Task: estimate the GGA-PBEsol result for ordered Y2As0.5Sb0.5Bi in Cmmm, #65.
Answer: cell volume per atom 28.2 Å3/atom

Q: What does r²SCAN give for Ti2In in Cmcm, #63 (biaxially strained by -1.5% in the (001) plane)?
A: The cell volume per atom is 18.0 Å3/atom.

Task: estimate the HSE06 result for HfMoN in P4/nmm, #129.
Answer: cell volume per atom 13.0 Å3/atom

Task: estimate the MACE-MPA-0 (machine-learned potential) result for SrLuPt2Ga2 in P-3m1, #164.
Answer: cell volume per atom 21.9 Å3/atom

Task: estimate the AM05 result for BiGaO3 in Cm (+1% biaxial strain in the (001) plane).
Answer: cell volume per atom 13.2 Å3/atom

Q: What does GGA-PBEsol give for InGaAlN3 in P6_3mc, #186?
A: The cell volume per atom is 12.4 Å3/atom.

Q: What does GGA-PBEsol give for K2RbBiF6 in R3?
A: The cell volume per atom is 20.8 Å3/atom.

Q: What does r²SCAN give for Ir10CoNi in I4/mmm?
A: The cell volume per atom is 13.7 Å3/atom.

Task: estimate the HSE06 result for Zr3Si5 in P-62m, #189.
Answer: cell volume per atom 16.6 Å3/atom

Q: What does LDA give for Y6SbO12 in R-3, #148?
A: The cell volume per atom is 13.1 Å3/atom.

Task: estimate the HSE06 result for Cd2HgSe3 in Cc, #9 (biaxially strained by +1.5% in the (001) plane).
Answer: cell volume per atom 29.7 Å3/atom

Task: estimate the revTPSS result for CaAg2S2 in P-3m1, #164.
Answer: cell volume per atom 20.5 Å3/atom

Q: What does PET-OMAD-S (machine-learned potential) give for Sc2S3 in R-3c, #167?
A: The cell volume per atom is 20.6 Å3/atom.

Task: estimate the GGA-PBEsol result for Hf3ZnAl3Si2 in P-62m, #189.
Answer: cell volume per atom 16.2 Å3/atom

Q: What does HSE06 give for LaPtNiZn in R3m, #160?
A: The cell volume per atom is 19.6 Å3/atom.

Q: What does PET-OMAD-S+D3(BJ) (machine-learned potential) give for AuIrS2 in R-3m, #166 (ε_[0001] = -2%, uniaxial)?
A: The cell volume per atom is 18.2 Å3/atom.